the first transition state in the aqueous cleavage of the Si-N bond of Si(OSiH3)2(NH2)-NHSiH3 (a cluster model of silicon oxynitride) by HF, 3 further explicit waters, etchant at 1 mol/L, associative path; at this point: Si-F forms | ωB97M-V/SMD//B3LYP-D4 | Si-N Wiberg bond order (bond to the leaving group): 0.83 | IAO charge on the central Si atom: 1.87 e | leaving-nitrogen IAO charge: -1.19 e | Wiberg index for the partially formed Si-F bond: 0.10
second intermediate that forms as the HF2⁻ ion splits the Si–N bond of an aqueous Si(NH2)2F-NHSiH3 cluster used to model Si3N4, 3 further explicit waters, etchant at 1 mol/L, associative path; at this point: adduct | ωB97M-V/SMD//B3LYP-D4 | Si-N Wiberg bond order (bond to the leaving group): 0.60 | IAO charge on the central Si atom: 1.84 e | leaving-nitrogen IAO charge: -1.17 e
third intermediate in the aqueous cleavage of the Si-N bond of Si(NH2)F2-NHSiH3 (a cluster model of silicon nitride) by H3PO4, 3 further explicit waters, etchant at 1 mol/L, associative path; at this point: adduct | ωB97M-V/SMD//B3LYP-D4 | Si-N Wiberg bond order (bond to the leaving group): 0.47 | IAO charge on the central Si atom: 1.89 e | leaving-nitrogen IAO charge: -0.92 e
intermediate in the aqueous cleavage of the Si-N bond of Si(OPO(OH)2)(OH)2-NHSiH3 (a cluster model of nitride in phosphoric acid) by HF, 3 further explicit waters, etchant at 1 mol/L, associative path; at this point: adduct | ωB97M-V/SMD//B3LYP-D4 | Si-N Wiberg bond order (bond to the leaving group): 0.44 | IAO charge on the central Si atom: 1.91 e | leaving-nitrogen IAO charge: -0.95 e | WBI(Si–F, new bond): 0.50
seventh transition state in the aqueous cleavage of the Si-N bond of Si(NH2)F2-NH2 (a cluster model of silicon nitride) by F⁻, 3 further explicit waters, etchant at 1 mol/L, associative path; at this point: Si-N breaks | ωB97M-V/SMD//B3LYP-D4 | Si-N Wiberg bond order (bond to the leaving group): 0.13 | IAO charge on the central Si atom: 1.93 e | leaving-nitrogen IAO charge: -0.83 e
intermediate of the Si(CH2SiH3)(OH)2-NHSiH3 + HF reaction (SiCN cluster model, Si–N cleavage, in water), 3 further explicit waters, etchant at 1 mol/L, associative path; at this point: adduct | ωB97M-V/SMD//B3LYP-D4 | Si-N Wiberg bond order (bond to the leaving group): 0.36 | IAO charge on the central Si atom: 1.81 e | leaving-nitrogen IAO charge: -0.94 e | WBI(Si–F, new bond): 0.51
first transition state in the aqueous cleavage of the Si-N bond of Si(NH2)2-NH in the ring Si(NH2)2NH(SiH2NH)2 (a cluster model of silicon nitride) by water (helped by H3PO4), 3 further explicit waters, etchant at 1 mol/L, associative path; at this point: Si-O forms | ωB97M-V/SMD//B3LYP-D4 | Si-N Wiberg bond order (bond to the leaving group): 0.79 | IAO charge on the central Si atom: 1.72 e | leaving-nitrogen IAO charge: -1.19 e | Wiberg index for the partially formed Si-O bond: 0.21
second saddle point along the reaction coordinate for Si–N cleavage by OH⁻ in water (SiBN modeled as a Si(OH)3-NHBH2 cluster), 3 further explicit waters, etchant at 1 mol/L, associative path; at this point: Si-N breaks and H transfer | ωB97M-V/SMD//B3LYP-D4 | Si-N Wiberg bond order (bond to the leaving group): 0.17 | IAO charge on the central Si atom: 1.90 e | leaving-nitrogen IAO charge: -0.95 e
the fourth transition state in the aqueous cleavage of the Si-N bond of Si(OH)3-NHCH3 (a cluster model of SiCN) by F⁻, 3 further explicit waters, etchant at 1 mol/L, associative path; at this point: Si-N breaks | ωB97M-V/SMD//B3LYP-D4 | Si-N Wiberg bond order (bond to the leaving group): 0.15 | IAO charge on the central Si atom: 1.90 e | leaving-nitrogen IAO charge: -0.66 e
fifth intermediate in the aqueous cleavage of the Si-N bond of Si(NH2)3-NHSiH3 (a cluster model of silicon nitride) by water (helped by H3PO4), 3 further explicit waters, etchant at 1 mol/L, associative path; at this point: adduct | ωB97M-V/SMD//B3LYP-D4 | Si-N Wiberg bond order (bond to the leaving group): 0.43 | IAO charge on the central Si atom: 1.73 e | leaving-nitrogen IAO charge: -0.93 e | WBI(Si–O, new bond): 0.69
first intermediate in the aqueous cleavage of the Si-N bond of Si(NH2)3-NHSiH3 (a cluster model of silicon nitride) by water (helped by F⁻), 3 further explicit waters, etchant at 1 mol/L, associative path; at this point: adduct | ωB97M-V/SMD//B3LYP-D4 | Si-N Wiberg bond order (bond to the leaving group): 0.74 | IAO charge on the central Si atom: 1.71 e | leaving-nitrogen IAO charge: -1.17 e | WBI(Si–O, new bond): 0.60
the third transition state in the aqueous cleavage of the Si-N bond of Si(NH2)3-N(SiH3)2 (a cluster model of silicon nitride) by water (helped by NH4⁺), 3 further explicit waters, etchant at 1 mol/L, associative path; at this point: Si-O forms | ωB97M-V/SMD//B3LYP-D4 | Si-N Wiberg bond order (bond to the leaving group): 0.65 | IAO charge on the central Si atom: 1.71 e | leaving-nitrogen IAO charge: -1.33 e | Wiberg index for the partially formed Si-O bond: 0.20
fourth transition state in the aqueous cleavage of the Si-N bond of Si(NH2)2-NH in the ring Si(NH2)2NH(SiH2NH)2 (a cluster model of silicon nitride) by acid hydrolysis with H3O⁺, 3 further explicit waters, etchant at 1 mol/L, associative path; at this point: H transfer | ωB97M-V/SMD//B3LYP-D4 | Si-N Wiberg bond order (bond to the leaving group): 0.53 | IAO charge on the central Si atom: 1.75 e | leaving-nitrogen IAO charge: -1.01 e
the first transition state in the aqueous cleavage of the Si-N bond of Si(NH2)3-N(SiH3)2 (a cluster model of silicon nitride) by F⁻, 3 further explicit waters, etchant at 1 mol/L, associative path; at this point: Si-F forms | ωB97M-V/SMD//B3LYP-D4 | Si-N Wiberg bond order (bond to the leaving group): 0.68 | IAO charge on the central Si atom: 1.71 e | leaving-nitrogen IAO charge: -1.32 e | Wiberg index for the partially formed Si-F bond: 0.22
second intermediate in the aqueous cleavage of the Si-N bond of SiF3-NHSiH3 (a cluster model of silicon nitride) by water (helped by NH4⁺), 3 further explicit waters, etchant at 1 mol/L, associative path; at this point: adduct | ωB97M-V/SMD//B3LYP-D4 | Si-N Wiberg bond order (bond to the leaving group): 0.69 | IAO charge on the central Si atom: 1.96 e | leaving-nitrogen IAO charge: -1.17 e | WBI(Si–O, new bond): 0.69
first transition state in the aqueous cleavage of the Si-N bond of Si(NH2)2-NH in the ring Si(NH2)2NH(SiH2NH)2 (a cluster model of silicon nitride) by F⁻, 3 further explicit waters, etchant at 1 mol/L, associative path; at this point: Si-F forms | ωB97M-V/SMD//B3LYP-D4 | Si-N Wiberg bond order (bond to the leaving group): 0.67 | IAO charge on the central Si atom: 1.71 e | leaving-nitrogen IAO charge: -1.19 e | Wiberg index for the partially formed Si-F bond: 0.21
fifth transition state in the aqueous cleavage of the Si-N bond of Si(NH2)3-NHSiH3 (a cluster model of silicon nitride) by HF with HCl, 3 further explicit waters, etchant at 1 mol/L, its parts already together, associative path; at this point: H transfer | ωB97M-V/SMD//B3LYP-D4 | Si-N Wiberg bond order (bond to the leaving group): 0.46 | IAO charge on the central Si atom: 1.77 e | leaving-nitrogen IAO charge: -0.94 e
first intermediate in the aqueous cleavage of the Si-N bond of Si(NH2)2F-NHSiH3 (a cluster model of silicon nitride) by water, 6 further explicit waters, in pure water, associative path; at this point: adduct | ωB97M-V/SMD//B3LYP-D4 | Si-N Wiberg bond order (bond to the leaving group): 0.75 | IAO charge on the central Si atom: 1.80 e | leaving-nitrogen IAO charge: -1.19 e | WBI(Si–O, new bond): 0.37
the fifth transition state in the aqueous cleavage of the Si-N bond of Si(NH2)F2-N(SiH3)2 (a cluster model of silicon nitride) by HF2⁻, 3 further explicit waters, etchant at 1 mol/L, associative path; at this point: 2 H transfers | ωB97M-V/SMD//B3LYP-D4 | Si-N Wiberg bond order (bond to the leaving group): 0.52 | IAO charge on the central Si atom: 1.89 e | leaving-nitrogen IAO charge: -1.22 e
first intermediate in the aqueous cleavage of the Si-N bond of Si(OSiH3)(NH2)2-NHSiH3 (a cluster model of silicon oxynitride) by F⁻, 3 further explicit waters, etchant at 1 mol/L, associative path; at this point: adduct | ωB97M-V/SMD//B3LYP-D4 | Si-N Wiberg bond order (bond to the leaving group): 0.73 | IAO charge on the central Si atom: 1.77 e | leaving-nitrogen IAO charge: -1.18 e | WBI(Si–F, new bond): 0.41
second intermediate that forms as H3PO4 cleaves the Si–N bond of an aqueous Si(NH2)F2-NH2 cluster representing silicon nitride, 3 further explicit waters, etchant at 1 mol/L, associative path; at this point: adduct | ωB97M-V/SMD//B3LYP-D4 | Si-N Wiberg bond order (bond to the leaving group): 0.79 | IAO charge on the central Si atom: 1.92 e | leaving-nitrogen IAO charge: -1.02 e | WBI(Si–O, new bond): 0.61
second intermediate in the aqueous cleavage of the Si-N bond of Si(NHSiH3)2F-NHSiH3 (a cluster model of silicon nitride) by HF2⁻ with NH4⁺, 3 further explicit waters, etchant at 1 mol/L, its parts already together, associative path; at this point: adduct | ωB97M-V/SMD//B3LYP-D4 | Si-N Wiberg bond order (bond to the leaving group): 0.53 | IAO charge on the central Si atom: 1.83 e | leaving-nitrogen IAO charge: -0.96 e
third transition state in the aqueous cleavage of the Si-N bond of SiF3-N(SiH3)2 (a cluster model of silicon nitride) by HF with HCl, 3 further explicit waters, etchant at 1 mol/L, its parts already together, associative path; at this point: Si-O forms and H transfer | ωB97M-V/SMD//B3LYP-D4 | Si-N Wiberg bond order (bond to the leaving group): 0.47 | IAO charge on the central Si atom: 2.03 e | leaving-nitrogen IAO charge: -1.11 e | Wiberg index for the partially formed Si-O bond: 0.05
transition state 3 for aqueous-phase rupture of the Si–N bond by H3PO4 in a Si(NH2)2F-NHSiH3 cluster representing silicon nitride, 6 further explicit waters, etchant at 1 mol/L, associative path; at this point: Si-O forms | ωB97M-V/SMD//B3LYP-D4 | Si-N Wiberg bond order (bond to the leaving group): 0.80 | IAO charge on the central Si atom: 1.83 e | leaving-nitrogen IAO charge: -1.19 e | Wiberg index for the partially formed Si-O bond: 0.05
the fourth intermediate in the aqueous cleavage of the Si-N bond of Si(NH2)2F-NHSiH3 (a cluster model of silicon nitride) by water, 6 further explicit waters, in pure water, associative path; at this point: adduct | ωB97M-V/SMD//B3LYP-D4 | Si-N Wiberg bond order (bond to the leaving group): 0.44 | IAO charge on the central Si atom: 1.81 e | leaving-nitrogen IAO charge: -0.94 e | WBI(Si–O, new bond): 0.76
the fifth transition state in the aqueous cleavage of the Si-N bond of Si(NH2)2(OH)-NHSiH3 (a cluster model of silicon nitride) by water (helped by F⁻), 3 further explicit waters, etchant at 1 mol/L, associative path; at this point: Si-N breaks | ωB97M-V/SMD//B3LYP-D4 | Si-N Wiberg bond order (bond to the leaving group): 0.21 | IAO charge on the central Si atom: 1.76 e | leaving-nitrogen IAO charge: -0.99 e
second intermediate in the aqueous cleavage of the Si-N bond of Si(NH2)2F-NHSiH3 (a cluster model of silicon nitride) by acid hydrolysis with H3O⁺, 4 further explicit waters, etchant at 1 mol/L, associative path; at this point: adduct | ωB97M-V/SMD//B3LYP-D4 (remark: a structure keeps a stray imaginary mode) | Si-N Wiberg bond order (bond to the leaving group): 0.77 | IAO charge on the central Si atom: 1.82 e | leaving-nitrogen IAO charge: -1.19 e | WBI(Si–O, new bond): 0.64
first intermediate in the aqueous cleavage of the Si-N bond of Si(OPO(OH)2)(OH)2-NHSiH3 (a cluster model of nitride in phosphoric acid) by water, 3 further explicit waters, in pure water, associative path; at this point: adduct | ωB97M-V/SMD//B3LYP-D4 | Si-N Wiberg bond order (bond to the leaving group): 0.46 | IAO charge on the central Si atom: 1.86 e | leaving-nitrogen IAO charge: -0.93 e
first intermediate in the aqueous cleavage of the Si-N bond of SiF3-NHSiH3 (a cluster model of silicon nitride) by water (helped by ethylenediamine), 3 further explicit waters, etchant at 1 mol/L, associative path; at this point: adduct | ωB97M-V/SMD//B3LYP-D4 | Si-N Wiberg bond order (bond to the leaving group): 0.78 | IAO charge on the central Si atom: 1.97 e | leaving-nitrogen IAO charge: -1.20 e | WBI(Si–O, new bond): 0.56
fourth transition state in the aqueous cleavage of the Si-N bond of Si(NHSiH3)(OH)2-NHSiH3 (a cluster model of silicon nitride) by water (helped by H3PO4), 3 further explicit waters, etchant at 1 mol/L, associative path; at this point: Si-N breaks | ωB97M-V/SMD//B3LYP-D4 | Si-N Wiberg bond order (bond to the leaving group): 0.16 | IAO charge on the central Si atom: 1.87 e | leaving-nitrogen IAO charge: -0.99 e
fifth transition state in the aqueous cleavage of the Si-N bond of Si(NH2)2(OH)-NHSiH3 (a cluster model of silicon nitride) by two HF, 3 further explicit waters, etchant at 1 mol/L, its parts already together, associative path; at this point: H transfer | ωB97M-V/SMD//B3LYP-D4 | Si-N Wiberg bond order (bond to the leaving group): 0.41 | IAO charge on the central Si atom: 1.85 e | leaving-nitrogen IAO charge: -0.94 e
the third intermediate in the aqueous cleavage of the Si-N bond of Si(NH2)2(OH)-N(SiH3)2 (a cluster model of silicon nitride) by HF with H3O⁺, 3 further explicit waters, etchant at 1 mol/L, its parts already together, associative path; at this point: adduct | ωB97M-V/SMD//B3LYP-D4 | Si-N Wiberg bond order (bond to the leaving group): 0.64 | IAO charge on the central Si atom: 1.80 e | leaving-nitrogen IAO charge: -1.33 e | WBI(Si–F, new bond): 0.50